Relaxed structures from a DFT study of interstitial H in amorphous In-Sn oxide (In:Sn = 5:1)

They can include metastable forms and reference structures, such as a clean host or a free molecule. Learned potentials proposed many of the starting structures, and made any amorphous part.

A periodic cell (HIn50O95Sn10, charge +1), relaxed in r2SCAN:
156
Lattice="12.6613 0 0 0 12.6613 0 0 0 12.6613" pbc="T T T"
In 12.596 8.499 0.145
O 3.881 10.867 0.193
O 4.008 3.719 0.262
In 4.32 5.787 0.312
In 10.345 6.044 0.255
In 7.011 8.072 0.543
O 1.958 8.947 0.512
O 10.562 8.25 0.643
In 11.453 12.439 0.551
In 9.147 2.182 0.807
O 7.84 10.21 0.753
In 1.72 11.167 0.831
Sn 0.73 4.958 0.872
O 5.014 8.514 1.041
O 12.277 10.58 1.009
O 0.843 0.57 1.05
O 2.37 6.08 1.085
In 7.17 4.767 1.382
O 8.516 6.468 1.359
O 7.988 0.552 1.488
O 10.824 1.212 1.94
O 11.683 5.272 1.965
O 1.474 3.514 2.083
O 5.457 5.817 2.135
In 6.1 1.005 2.229
In 3.501 2.95 2.2
In 4.418 10.278 2.236
O 5.779 3.122 2.345
O 8.748 3.572 2.296
O 3.986 0.944 2.447
In 2.104 7.729 2.358
O 0.061 8.148 2.395
In 0.245 1.925 2.528
O 6.113 11.464 2.576
O 2.458 10.967 2.698
Sn 7.842 10.554 2.78
O 7.297 8.548 2.866
In 11.523 9.841 2.912
O 9.709 11.118 2.925
In 8.831 7.123 3.384
O 3.69 8.514 3.392
In 5.523 7.434 3.543
In 10.165 3.804 3.723
O 1.435 6.184 3.694
In 10.483 0.278 3.856
In 12.053 6.658 3.857
In 5.6 4.356 4.002
O 10.466 8.366 3.97
O 12.065 11.555 4.015
In 2.912 12.583 3.977
O 1.485 1.423 4.095
O 7.249 5.785 4.094
O 6.919 0.847 4.192
O 11.555 2.341 4.169
O 3.47 3.613 4.26
O 10.144 5.742 4.325
O 4.405 10.841 4.453
O 4.454 5.993 4.634
O 7.584 10.56 5.029
Sn 2.515 5.338 5.117
O 0.836 9.252 5.181
In 3.024 9.463 5.246
In 5.915 11.986 5.199
O 9.364 0.674 5.518
O 8.991 3.416 5.523
O 6.041 3.127 5.617
O 5.642 8.195 5.61
O 1.976 11.585 5.602
O 4.233 0.579 5.747
In 0.462 2.194 5.728
Sn 7.621 1.872 5.76
O 8.483 7.602 5.816
O 0.889 4.354 5.873
Sn 0.077 11.008 5.886
In 8.163 5.419 5.953
O 12.092 6.947 5.993
O 2.729 7.364 6.081
In 3.985 2.683 6.187
In 10.452 8.179 6.195
Sn 7.206 9.061 6.421
O 12.279 0.22 6.492
O 10.845 10.326 6.482
In 4.752 6.551 6.693
In 9.092 11.694 6.748
O 3.497 4.782 6.826
O 7.018 0.136 6.887
In 0.948 8 6.976
O 2.168 1.858 7.138
O 6.462 5.382 7.202
O 3.431 10.143 7.242
In 3.083 12.279 7.225
O 11.951 2.776 7.43
O 9.548 5.312 7.516
In 9.934 3.233 7.65
O 8.609 9.852 7.622
O 7.788 2.625 7.742
In 0.481 4.633 7.914
O 0.392 9.863 7.893
O 6.156 9.852 8.001
O 4.724 2.506 8.167
In 0.067 0.761 8.416
O 10.653 7.794 8.381
O 9.269 0.147 8.532
Sn 6.208 3.874 8.545
O 4.415 7.426 8.563
O 1.122 6.764 8.677
In 11.046 9.883 8.768
O 1.889 12.378 8.847
In 7.3 0.731 8.935
O 7.549 7.627 8.882
Sn 4.341 9.483 8.858
In 2.801 2.441 9.135
Sn 9.173 6.445 9.128
O 2.027 4.321 9.305
O 11.726 4.971 9.404
In 3.069 6.038 9.471
O 4.588 11.641 9.485
O 11.833 11.787 9.496
O 10.058 2.618 9.635
Sn 7.533 9.619 9.63
O 7.788 4.985 9.709
H 5.566 11.606 9.691
O 0.688 2.114 9.826
O 5.009 4.954 9.764
In 1.109 10.663 9.862
O 6.564 2.409 10.047
In 12.14 6.943 10.07
O 2.794 9.469 10.143
O 9.473 10.11 10.05
O 7.093 11.617 10.249
In 6.036 6.772 10.25
In 10.19 0.211 10.397
O 5.543 9.006 10.47
O 12.372 9.033 10.681
In 8.449 3.35 10.847
In 11.677 3.363 10.788
O 10.111 6.682 10.854
O 3.354 1.672 11.045
O 3.735 6.879 11.279
O 7.909 8.497 11.379
In 3.943 12.321 11.389
O 8.674 1.254 11.515
O 1.726 11.958 11.528
O 11.626 1.182 11.659
In 1.184 1.434 11.766
In 5.332 2.562 11.817
In 3.764 8.894 11.957
In 9.59 9.553 12.075
O 0.54 3.49 12.209
O 10.053 3.941 12.237
O 12.526 6.38 12.218
O 9.845 11.636 12.18
O 6.314 6.243 12.274
In 7.588 12.2 12.335
O 5.631 0.557 12.446
O 7.207 3.332 12.57

A periodic cell (HIn50O95Sn10, charge +1), relaxed in HSE06:
156
Lattice="12.6613 0 0 0 12.6613 0 0 0 12.6613" pbc="T T T"
In 12.599 8.499 0.128
In 10.361 6.045 0.247
O 3.854 10.867 0.178
O 4.049 3.718 0.275
In 4.332 5.785 0.308
In 6.998 8.075 0.542
O 1.946 8.947 0.518
In 11.456 12.444 0.537
O 10.574 8.253 0.594
In 9.15 2.185 0.811
Sn 0.746 4.96 0.838
O 7.842 10.221 0.77
In 1.705 11.167 0.821
O 0.827 0.582 1.037
O 5.016 8.55 1.032
O 12.266 10.589 1.013
O 2.383 6.066 1.1
In 7.181 4.761 1.402
O 8.526 6.457 1.351
O 7.955 0.591 1.476
O 10.816 1.181 1.944
O 11.721 5.32 1.899
O 1.474 3.493 2.038
O 5.484 5.841 2.124
In 3.506 2.97 2.205
In 4.407 10.3 2.221
In 6.109 1.022 2.285
O 8.77 3.568 2.295
O 5.795 3.142 2.371
In 2.091 7.721 2.359
O 0.057 8.167 2.406
O 4.007 0.982 2.48
In 0.244 1.922 2.529
O 6.108 11.463 2.567
O 2.476 11.022 2.669
Sn 7.812 10.525 2.794
O 7.288 8.523 2.861
In 11.486 9.836 2.897
O 9.668 11.105 2.937
In 8.824 7.093 3.377
O 3.673 8.531 3.378
In 5.499 7.445 3.536
O 1.429 6.187 3.705
In 10.123 3.768 3.775
In 12.047 6.664 3.833
In 10.464 0.251 3.85
O 10.432 8.361 3.949
In 5.602 4.363 4.022
O 12.021 11.518 4.039
In 2.913 12.601 3.978
O 1.465 1.419 4.099
O 7.272 5.755 4.109
O 6.916 0.837 4.227
O 11.547 2.334 4.158
O 3.469 3.623 4.257
O 10.171 5.723 4.274
O 4.396 10.856 4.453
O 4.455 5.997 4.621
O 7.532 10.54 5.009
Sn 2.515 5.338 5.112
O 0.869 9.268 5.206
In 5.903 11.986 5.221
In 3.029 9.473 5.25
O 9.351 0.647 5.514
O 6.038 3.11 5.61
O 8.972 3.408 5.553
O 5.656 8.172 5.607
O 1.966 11.599 5.589
In 0.455 2.191 5.733
O 4.228 0.587 5.76
Sn 7.612 1.861 5.791
O 8.482 7.599 5.838
O 0.906 4.349 5.891
Sn 0.077 11.001 5.892
In 8.143 5.424 5.979
O 12.077 6.994 5.954
O 2.728 7.364 6.071
In 3.991 2.694 6.199
In 10.44 8.198 6.188
Sn 7.203 9.065 6.407
O 12.303 0.21 6.508
O 10.855 10.323 6.507
In 4.742 6.552 6.69
O 3.508 4.786 6.794
In 9.118 11.704 6.787
O 7.018 0.134 6.905
In 0.944 7.985 6.962
O 2.177 1.868 7.148
O 6.445 5.37 7.201
O 3.472 10.169 7.232
In 3.06 12.283 7.204
O 11.939 2.773 7.419
O 9.537 5.31 7.521
O 8.594 9.864 7.597
In 9.933 3.247 7.672
O 7.783 2.622 7.754
In 0.506 4.599 7.927
O 0.402 9.847 7.895
O 6.167 9.811 8.011
O 4.726 2.544 8.178
In 0.082 0.747 8.424
O 10.647 7.784 8.375
O 4.384 7.44 8.546
O 9.26 0.154 8.556
Sn 6.217 3.886 8.567
O 1.119 6.753 8.663
In 11.077 9.853 8.793
O 1.896 12.361 8.838
In 7.298 0.731 8.949
O 7.563 7.616 8.92
Sn 4.346 9.489 8.856
In 2.813 2.445 9.142
Sn 9.176 6.441 9.13
O 2.066 4.327 9.286
O 11.756 4.951 9.4
In 3.067 6.058 9.48
O 4.614 11.619 9.518
O 11.831 11.783 9.491
O 10.055 2.628 9.642
Sn 7.539 9.612 9.63
O 5.024 4.998 9.748
O 7.808 4.959 9.695
H 5.584 11.584 9.736
O 0.696 2.11 9.815
In 1.119 10.658 9.853
O 9.48 10.071 10.037
O 6.563 2.407 10.056
In 12.149 6.925 10.061
O 2.806 9.481 10.139
In 6.026 6.796 10.25
O 7.116 11.608 10.252
In 10.192 0.21 10.402
O 5.537 8.988 10.46
O 12.391 9.022 10.659
In 11.67 3.36 10.787
O 10.125 6.642 10.84
In 8.452 3.348 10.858
O 3.343 1.668 11.046
O 3.704 6.88 11.296
O 7.897 8.532 11.396
In 3.927 12.32 11.383
O 8.684 1.258 11.53
O 1.711 11.959 11.524
O 11.631 1.177 11.646
In 1.179 1.437 11.756
In 5.351 2.54 11.838
In 3.754 8.896 11.956
In 9.571 9.57 12.08
O 0.548 3.501 12.177
O 10.057 3.934 12.237
O 12.562 6.398 12.182
O 9.847 11.639 12.171
O 6.299 6.274 12.261
In 7.581 12.211 12.346
O 5.624 0.538 12.409
O 7.208 3.354 12.571

A periodic cell (HIn50O95Sn10, charge -1), relaxed in r2SCAN:
156
Lattice="12.6613 0 0 0 12.6613 0 0 0 12.6613" pbc="T T T"
In 12.594 8.507 0.179
O 3.955 3.675 0.268
In 10.358 6.023 0.253
In 11.671 12.361 0.298
In 4.305 5.732 0.373
O 1.967 8.935 0.544
In 7.003 8.059 0.63
O 10.565 8.201 0.629
In 1.786 11.188 0.728
In 9.328 2.135 0.83
O 7.964 10.173 0.827
Sn 0.733 4.928 0.887
O 1.03 0.618 1.002
O 5.008 8.618 1.017
O 12.292 10.544 1.09
O 2.366 6.055 1.166
In 7.204 4.755 1.396
O 8.54 6.448 1.392
O 8.123 0.543 1.561
O 10.977 1.068 1.857
O 11.671 5.234 1.976
O 1.461 3.508 2.134
In 6.176 1.05 2.159
In 3.474 2.886 2.207
O 5.46 5.854 2.162
In 4.418 10.333 2.181
O 5.797 3.159 2.293
O 8.819 3.538 2.272
In 2.089 7.731 2.398
O 0.049 8.154 2.434
O 4.07 0.939 2.526
In 0.278 1.857 2.497
O 6.144 11.482 2.523
O 2.493 11.028 2.617
Sn 7.858 10.544 2.833
O 7.257 8.532 2.874
In 11.545 9.893 2.963
O 9.713 11.113 3.062
In 8.814 7.136 3.407
O 3.68 8.538 3.394
In 5.498 7.464 3.583
In 10.245 3.84 3.681
O 1.39 6.197 3.738
In 10.514 0.28 3.846
In 12.019 6.718 3.895
In 5.583 4.381 3.958
O 10.42 8.42 3.963
O 12.144 11.597 4.036
In 2.926 12.565 4.022
O 7.024 0.897 4.104
O 1.515 1.419 4.094
O 11.574 2.32 4.13
O 7.252 5.773 4.084
O 3.47 3.628 4.236
O 10.145 5.761 4.32
O 4.414 10.839 4.406
O 4.434 6.006 4.635
O 7.494 10.526 4.977
In 5.924 12.055 5.048
Sn 2.49 5.33 5.12
O 0.897 9.287 5.209
In 3.074 9.461 5.296
O 6.079 3.151 5.536
O 9.055 3.443 5.486
O 9.438 0.708 5.564
O 4.266 0.608 5.691
Sn 7.668 1.909 5.711
In 0.489 2.174 5.737
O 5.581 8.218 5.662
O 2.076 11.602 5.721
O 8.429 7.595 5.783
O 0.886 4.33 5.906
In 8.195 5.414 5.933
Sn 0.154 11.051 5.914
O 11.992 7.077 5.984
In 4.021 2.687 6.15
O 2.708 7.352 6.102
In 10.357 8.344 6.198
Sn 7.164 9.076 6.447
O 12.357 0.268 6.49
O 10.911 10.442 6.469
O 7.017 0.154 6.71
In 4.742 6.503 6.696
O 3.478 4.766 6.794
In 9.051 11.76 6.813
In 0.911 7.965 6.989
O 2.252 1.823 7.199
O 6.503 5.425 7.196
O 3.548 10.114 7.26
O 11.975 2.761 7.448
O 8.726 9.788 7.414
In 3.302 12.287 7.371
O 9.55 5.313 7.533
In 9.955 3.243 7.637
O 7.806 2.655 7.69
O 0.349 9.79 7.948
In 0.608 4.487 8.007
O 4.83 2.688 8.072
O 6.2 9.849 8.127
In 0.174 0.705 8.439
O 10.649 7.803 8.383
Sn 6.311 3.93 8.56
O 4.42 7.34 8.56
O 8.784 0 8.701
O 1.127 6.662 8.666
In 6.784 0.65 8.789
In 10.966 9.902 8.767
O 4.767 0.168 8.944
Sn 4.29 9.334 8.901
O 1.869 12.188 8.864
O 7.544 7.636 8.951
Sn 9.183 6.483 9.118
In 3.03 2.328 9.166
O 2.195 4.222 9.34
O 11.597 11.867 9.306
O 11.802 4.901 9.444
In 3.083 6.017 9.545
O 10.066 2.559 9.608
O 7.837 4.988 9.74
O 0.814 2.089 9.803
O 5.066 4.945 9.813
Sn 7.371 9.593 9.844
In 1.101 10.508 9.879
H 4.137 10.859 9.885
O 9.33 10.03 10.016
O 6.574 2.432 10.055
In 12.156 6.904 10.073
O 2.616 9.064 10.088
In 10.09 0.322 10.297
In 6.114 6.683 10.337
O 5.495 8.804 10.537
O 6.808 11.455 10.637
O 12.259 8.994 10.709
In 11.714 3.306 10.81
O 10.133 6.644 10.845
In 8.456 3.289 10.856
O 3.437 1.485 11.095
In 4.625 12.218 11.062
O 3.696 6.802 11.37
O 7.903 8.425 11.482
O 8.728 1.279 11.619
O 11.621 1.252 11.582
O 0.97 11.783 11.561
In 1.31 1.378 11.705
In 5.354 2.583 11.841
In 3.711 8.859 11.94
In 9.627 9.518 12.052
O 9.926 11.604 12.087
O 0.604 3.469 12.211
O 10.09 3.927 12.227
O 12.553 6.374 12.244
O 6.31 6.219 12.369
In 7.739 12.179 12.431
O 5.783 0.627 12.548
O 7.205 3.377 12.551
O 3.821 10.952 12.612

A periodic cell (HIn50O95Sn10, charge -1), relaxed in HSE06:
156
Lattice="12.6613 0 0 0 12.6613 0 0 0 12.6613" pbc="T T T"
In 12.598 8.51 0.167
O 3.979 3.676 0.287
In 10.375 6.023 0.257
In 11.672 12.36 0.269
In 4.306 5.728 0.385
O 10.58 8.205 0.59
O 1.961 8.933 0.552
In 6.994 8.051 0.651
In 1.779 11.188 0.703
In 9.342 2.129 0.838
Sn 0.741 4.923 0.857
O 7.981 10.163 0.856
O 1.008 0.619 0.965
O 5.01 8.651 1.018
O 12.278 10.55 1.081
O 2.367 6.034 1.195
In 7.215 4.749 1.418
O 8.551 6.434 1.397
O 8.104 0.572 1.552
O 10.98 1.042 1.853
O 11.695 5.256 1.906
O 1.453 3.477 2.087
In 6.175 1.065 2.172
In 3.472 2.904 2.215
O 5.477 5.873 2.166
In 4.408 10.348 2.175
O 5.816 3.177 2.313
O 8.845 3.531 2.268
In 2.068 7.717 2.402
In 0.277 1.838 2.489
O 0.041 8.174 2.454
O 6.141 11.479 2.499
O 4.081 0.976 2.555
O 2.514 11.088 2.576
Sn 7.83 10.517 2.844
O 7.245 8.502 2.875
In 11.496 9.894 2.933
O 9.673 11.113 3.075
In 8.809 7.111 3.414
O 3.653 8.548 3.389
In 5.467 7.479 3.577
In 10.221 3.816 3.715
In 10.507 0.26 3.845
O 1.376 6.198 3.761
In 12.017 6.746 3.906
In 5.583 4.391 3.97
O 10.384 8.429 3.953
O 12.111 11.563 4.045
In 2.93 12.579 4.027
O 7.023 0.893 4.105
O 1.493 1.408 4.094
O 11.566 2.311 4.114
O 7.282 5.731 4.094
O 3.468 3.639 4.231
O 10.183 5.75 4.277
O 4.401 10.853 4.395
O 4.435 6.013 4.627
O 7.418 10.497 4.936
In 5.917 12.061 5.04
Sn 2.493 5.33 5.126
O 0.932 9.305 5.255
In 3.079 9.471 5.305
O 6.08 3.135 5.519
O 9.046 3.441 5.505
O 9.434 0.689 5.562
O 4.271 0.607 5.702
Sn 7.669 1.905 5.701
In 0.489 2.175 5.742
O 5.587 8.201 5.66
O 2.079 11.617 5.721
O 8.426 7.587 5.791
O 0.913 4.321 5.934
Sn 0.163 11.06 5.908
In 8.183 5.419 5.955
O 11.967 7.145 5.973
O 2.692 7.333 6.101
In 4.038 2.689 6.155
In 10.335 8.398 6.203
Sn 7.161 9.08 6.423
O 12.394 0.276 6.495
O 10.95 10.464 6.509
O 7.027 0.161 6.688
In 4.734 6.501 6.692
O 3.512 4.752 6.762
In 9.087 11.794 6.883
In 0.904 7.96 6.996
O 2.284 1.827 7.205
O 6.492 5.418 7.192
O 3.598 10.127 7.248
O 8.745 9.8 7.318
O 11.96 2.768 7.434
In 3.303 12.288 7.374
O 9.535 5.308 7.545
O 7.79 2.656 7.684
In 9.954 3.256 7.652
In 0.618 4.462 8.025
O 0.363 9.768 7.988
O 4.858 2.686 8.08
O 6.239 9.802 8.14
O 10.638 7.804 8.387
In 0.174 0.677 8.452
O 4.38 7.348 8.532
Sn 6.312 3.956 8.573
O 8.706 0.006 8.742
In 6.745 0.754 8.72
O 1.12 6.657 8.671
In 11.008 9.881 8.819
O 1.863 12.16 8.85
Sn 4.315 9.326 8.89
O 4.788 0.152 8.95
O 7.564 7.619 8.997
Sn 9.198 6.486 9.124
In 3.039 2.342 9.161
O 2.232 4.237 9.311
O 11.515 11.903 9.259
O 11.823 4.881 9.449
O 10.042 2.568 9.611
In 3.081 6.043 9.563
O 7.847 4.983 9.738
O 0.825 2.079 9.781
O 5.074 4.988 9.796
Sn 7.358 9.571 9.887
In 1.151 10.478 9.88
H 4.181 10.846 9.852
O 9.319 9.987 10.004
O 6.567 2.465 10.066
In 12.167 6.885 10.08
O 2.655 9.061 10.087
In 10.054 0.341 10.298
In 6.151 6.67 10.358
O 5.492 8.756 10.528
O 12.279 8.987 10.696
O 6.792 11.372 10.74
In 11.695 3.299 10.813
O 10.152 6.603 10.839
In 8.448 3.298 10.876
O 3.436 1.489 11.075
In 4.656 12.206 11.056
O 3.651 6.792 11.405
O 7.901 8.421 11.519
O 0.956 11.768 11.54
O 11.619 1.248 11.558
O 8.724 1.29 11.64
In 1.311 1.383 11.682
In 5.358 2.575 11.857
In 3.715 8.851 11.943
In 9.605 9.531 12.063
O 9.917 11.606 12.074
O 0.611 3.482 12.17
O 10.088 3.918 12.227
O 12.59 6.393 12.219
O 6.293 6.236 12.382
O 5.775 0.633 12.547
O 7.186 3.412 12.549
In 7.736 12.181 12.454
O 3.797 10.95 12.568

A periodic cell (In50O95Sn10), relaxed in r2SCAN:
155
Lattice="12.6613 0 0 0 12.6613 0 0 0 12.6613" pbc="T T T"
In 12.596 8.504 0.169
O 3.922 3.691 0.252
In 4.276 5.758 0.315
In 10.335 6.023 0.252
In 11.641 12.368 0.335
O 1.978 8.952 0.511
In 6.988 8.049 0.629
O 10.564 8.2 0.634
In 1.753 11.192 0.747
In 9.338 2.139 0.824
O 7.941 10.178 0.846
Sn 0.719 4.942 0.861
O 1.007 0.63 1.025
O 5.005 8.651 0.996
O 2.352 6.074 1.115
O 12.275 10.54 1.085
In 7.163 4.744 1.384
O 8.495 6.448 1.375
O 8.099 0.578 1.589
O 10.95 1.073 1.88
O 11.666 5.263 1.947
O 1.438 3.528 2.122
O 5.439 5.865 2.127
In 6.151 1.051 2.195
In 3.447 2.903 2.202
O 8.79 3.551 2.242
In 4.417 10.334 2.203
O 5.771 3.162 2.302
In 2.096 7.734 2.371
O 0.058 8.152 2.417
O 4.042 0.954 2.538
In 0.244 1.886 2.499
O 6.136 11.484 2.54
O 2.481 11.013 2.626
O 7.251 8.522 2.895
Sn 7.842 10.533 2.852
In 11.527 9.871 2.956
O 9.696 11.103 3.072
In 8.808 7.106 3.402
O 3.689 8.524 3.383
In 5.5 7.436 3.59
In 10.163 3.809 3.711
O 1.412 6.201 3.719
In 10.491 0.271 3.871
In 12.027 6.681 3.863
In 5.563 4.352 3.98
O 10.424 8.386 3.96
O 12.122 11.586 4.019
In 2.893 12.575 4.014
O 1.485 1.431 4.087
O 11.531 2.321 4.139
O 7.224 5.754 4.092
O 6.949 0.893 4.164
O 3.444 3.623 4.25
O 10.145 5.741 4.305
O 4.39 10.839 4.411
O 4.433 5.989 4.65
O 7.495 10.537 5.004
Sn 2.485 5.335 5.125
In 5.885 12.033 5.106
O 0.873 9.28 5.199
In 3.038 9.456 5.257
O 8.982 3.428 5.489
O 9.376 0.687 5.577
O 6.017 3.141 5.597
O 4.214 0.587 5.736
In 0.451 2.194 5.718
O 5.597 8.201 5.676
O 2.03 11.601 5.699
Sn 7.606 1.885 5.773
O 8.438 7.562 5.778
O 0.859 4.358 5.887
Sn 0.116 11.051 5.896
In 8.124 5.391 5.963
O 12.021 7.026 5.976
O 2.708 7.352 6.103
In 3.964 2.673 6.172
In 10.379 8.275 6.19
Sn 7.201 9.053 6.423
O 12.29 0.27 6.455
O 10.899 10.4 6.458
In 4.731 6.508 6.71
O 6.946 0.132 6.795
O 3.464 4.765 6.829
In 9.022 11.735 6.819
In 0.907 7.985 6.976
O 2.164 1.866 7.163
O 6.445 5.379 7.241
O 3.523 10.12 7.221
O 11.926 2.78 7.426
O 8.741 9.758 7.442
In 3.209 12.277 7.359
O 9.526 5.315 7.517
In 9.905 3.242 7.643
O 7.785 2.668 7.701
O 0.361 9.818 7.943
In 0.506 4.564 7.956
O 4.738 2.49 8.136
O 6.267 9.884 8.086
In 0.061 0.764 8.4
O 10.646 7.782 8.387
Sn 6.235 3.816 8.55
O 4.413 7.395 8.577
O 1.123 6.729 8.681
In 10.956 9.892 8.729
O 8.777 12.613 8.717
Sn 4.402 9.431 8.809
O 1.804 12.321 8.85
In 6.715 0.401 8.918
O 7.535 7.623 8.956
Sn 9.166 6.442 9.131
O 4.736 12.157 9.06
In 2.846 2.373 9.154
O 2.067 4.264 9.325
O 11.599 11.859 9.319
O 11.729 4.935 9.419
In 3.065 5.998 9.488
O 10.047 2.536 9.604
O 7.788 4.946 9.723
O 0.718 2.104 9.813
O 5.006 4.897 9.779
Sn 7.426 9.59 9.838
In 1.033 10.631 9.86
O 6.521 2.3 10.036
O 9.377 10.012 10.041
In 12.128 6.927 10.071
O 2.92 9.713 10.129
In 10.067 0.302 10.323
In 6.065 6.676 10.263
O 5.503 8.944 10.479
O 6.855 11.468 10.644
O 12.353 9.002 10.696
In 8.41 3.255 10.837
In 11.673 3.328 10.8
O 10.102 6.661 10.855
O 3.397 1.479 11.034
In 4.524 12.227 11.159
O 3.659 6.877 11.289
O 7.89 8.447 11.491
O 8.697 1.278 11.634
O 11.571 1.263 11.621
O 0.956 11.828 11.584
In 1.244 1.385 11.716
In 5.305 2.579 11.824
In 3.744 8.907 11.931
In 9.605 9.532 12.095
O 9.898 11.613 12.116
O 0.573 3.477 12.195
O 10.05 3.93 12.21
O 12.538 6.38 12.215
O 6.245 6.267 12.298
O 7.129 3.418 12.497
In 7.715 12.19 12.476
O 5.747 0.634 12.569
O 3.812 10.992 12.655

A periodic cell (HIn50O95Sn10, charge +1), relaxed in r2SCAN:
156
Lattice="12.6613 0 0 0 12.6613 0 0 0 12.6613" pbc="T T T"
O 3.859 10.897 0.131
In 10.341 6.018 0.236
In 12.588 8.52 0.175
O 4.007 3.703 0.251
In 4.289 5.778 0.278
In 6.975 8.052 0.538
In 11.428 12.44 0.528
O 1.939 8.972 0.561
O 10.567 8.218 0.674
In 9.166 2.184 0.798
Sn 0.741 4.955 0.847
O 7.875 10.133 0.814
In 1.726 11.218 0.812
O 0.827 0.583 1.027
O 4.996 8.539 1.034
O 12.271 10.594 1.02
O 2.377 6.064 1.141
In 7.137 4.744 1.325
O 8.478 6.466 1.32
O 7.977 0.574 1.504
O 11.687 5.272 1.924
O 10.815 1.195 1.956
O 1.462 3.502 2.063
O 5.457 5.84 2.102
In 3.492 2.958 2.195
O 8.755 3.609 2.23
In 4.414 10.312 2.2
In 6.108 1.022 2.251
O 5.788 3.142 2.345
In 2.103 7.735 2.386
O 0.06 8.163 2.419
O 4.008 0.962 2.477
In 0.228 1.917 2.517
O 6.142 11.459 2.569
O 2.463 11.008 2.68
Sn 7.854 10.515 2.828
O 7.281 8.526 2.916
In 11.525 9.865 2.932
O 9.703 11.145 2.975
In 8.824 7.096 3.361
O 3.692 8.533 3.398
In 5.508 7.439 3.543
In 10.135 3.797 3.7
O 1.447 6.215 3.739
In 12.05 6.654 3.832
In 10.489 0.289 3.923
In 5.604 4.366 4.004
O 10.433 8.387 3.955
O 12.092 11.578 4.017
In 2.904 12.591 4.005
O 1.485 1.442 4.081
O 7.246 5.776 4.107
O 6.954 0.855 4.198
O 11.542 2.351 4.169
O 3.461 3.652 4.255
O 10.161 5.74 4.277
O 4.407 10.852 4.412
O 4.481 6.009 4.671
O 7.593 10.556 5.053
Sn 2.539 5.379 5.153
O 0.877 9.284 5.185
In 5.903 11.992 5.158
In 3.051 9.485 5.257
O 8.952 3.409 5.455
O 9.371 0.694 5.619
O 6.007 3.137 5.64
O 5.644 8.211 5.64
O 4.225 0.6 5.718
In 0.471 2.236 5.71
O 2.027 11.614 5.684
Sn 7.585 1.863 5.801
O 8.498 7.571 5.812
O 0.915 4.391 5.899
Sn 0.121 11.051 5.89
In 8.137 5.397 5.973
O 12.098 6.976 5.952
O 2.774 7.395 6.138
In 3.936 2.685 6.152
In 10.458 8.206 6.168
Sn 7.244 9.038 6.398
O 12.261 0.265 6.451
O 10.89 10.358 6.485
In 4.782 6.583 6.752
In 9.052 11.723 6.838
O 6.926 0.099 6.872
O 3.525 4.817 6.866
In 0.945 8.001 6.959
O 2.138 1.902 7.131
O 3.605 10.166 7.199
O 6.468 5.375 7.271
In 3.216 12.296 7.319
O 11.952 2.817 7.407
O 9.613 5.267 7.443
In 9.919 3.18 7.583
O 8.713 9.775 7.585
O 7.811 2.673 7.687
In 0.467 4.656 7.936
O 0.471 9.88 7.887
O 4.671 2.432 8.122
O 6.31 9.771 8.104
O 10.773 7.766 8.346
In 0.071 0.804 8.377
Sn 6.193 3.724 8.464
O 1.16 6.772 8.668
O 4.595 7.48 8.692
In 11.145 9.868 8.711
O 8.843 12.587 8.727
O 1.854 12.406 8.82
O 7.736 7.529 8.889
Sn 4.446 9.602 8.867
In 6.717 0.222 9.032
In 2.771 2.469 9.126
Sn 9.402 6.326 9.114
O 4.696 11.918 9.199
O 2.032 4.362 9.321
O 11.652 5.021 9.405
O 11.76 11.844 9.394
In 3.149 6.047 9.456
O 10.086 2.494 9.565
Sn 7.806 9.517 9.56
O 7.908 4.935 9.713
O 0.665 2.155 9.805
O 5.062 4.847 9.751
In 1.109 10.71 9.855
O 6.527 2.241 9.971
In 12.245 6.975 10.114
O 2.887 9.646 10.119
O 9.665 9.964 10.082
In 6.328 6.504 10.155
In 10.116 0.212 10.349
O 7.105 11.263 10.508
O 12.496 9.058 10.696
O 5.445 9.234 10.671
In 8.407 3.176 10.757
In 11.639 3.338 10.767
O 10.181 6.769 10.879
H 5.902 10.07 10.944
O 3.333 1.658 11.011
In 3.969 12.272 11.204
O 3.577 6.879 11.31
O 7.876 8.478 11.362
O 1.71 11.98 11.498
O 8.697 1.23 11.589
O 11.614 1.156 11.624
In 1.175 1.439 11.741
In 5.303 2.519 11.769
In 3.661 8.873 11.979
In 9.573 9.518 12.13
O 0.517 3.495 12.182
O 10.023 3.928 12.162
O 6.268 6.252 12.217
O 12.574 6.405 12.219
O 9.827 11.601 12.171
O 5.635 0.503 12.337
In 7.605 12.16 12.398
O 7.158 3.336 12.486
